At the RPBE level, the CsCl-type NiAl(110) / 12.1 Cl atoms per nm² / CsCl-type NiAl(110) junction (listed from the bottom up, close-packed rows parallel) (remark: the same calculation in r2SCAN missed its lab check; an idealized interface; the parted faces rebuild; a small or negative work is unsure; a lower structure may exist) shows a minimum work of separation of -0.14 J/m².